Calculated properties

Task: estimate the r²SCAN+rVV10 result for rhombohedral In7S10 (space group R32) (600 K).
Answer: lattice thermal conductivity 0.63 W/(m K), isotopically pure lattice thermal conductivity 0.63 W/(m K), lattice thermal conductivity in 100 nm grains 0.51 W/(m K), lattice thermal diffusivity 0.41 mm²/s, isochoric heat capacity 1.54 MJ/(m³ K) and heat capacity weighted anharmonic linewidth percent of frequency 6.6

Q: What does DFT-r2SCAN give for DyBi2O4Cl (space group P4/mmm) (at 300 K)?
A: The lattice thermal conductivity (a) is 9.5 W/(m K), the lattice thermal conductivity (b) is 9.5 W/(m K) and the lattice thermal conductivity (c) is 1.2 W/(m K).

Q: What does DFT-r2SCAN give for rhombohedral MnPd3O8 (space group R-3m) (300 K)?
A: The lattice thermal conductivity is 69 W/(m K), the isotopically pure lattice thermal conductivity is 76 W/(m K), the lattice thermal conductivity in 100 nm grains is 25 W/(m K), the lattice thermal diffusivity is 29 mm²/s, the isochoric heat capacity is 2.34 MJ/(m³ K) and the heat capacity weighted anharmonic linewidth percent of frequency is 0.24.

Task: estimate the DFT-r2SCAN result for monoclinic AuGeP (space group C2) (300 K).
Answer: lattice thermal conductivity 26 W/(m K), isotopically pure lattice thermal conductivity 26 W/(m K), lattice thermal conductivity in 100 nm grains 9.2 W/(m K), lattice thermal diffusivity 14 mm²/s, isochoric heat capacity 1.87 MJ/(m³ K) and heat capacity weighted anharmonic linewidth percent of frequency 0.48